First-principles data

crystal & space group & system & functional & result \\
\hline
Te₃SeO₈(100) surface & P-1 & top layer O, then O and Te & r2SCAN+rVV10 & Δz of surface O (positive away from the slab center) -0.03 Å \\
Ca₆Ag₁₆N(110) surface & Im-3m & top layer a half layer of Ag, then 4 Ag & DFT (r2SCAN) & Δz of surface Ag (positive away from the slab center) -0.28 Å \\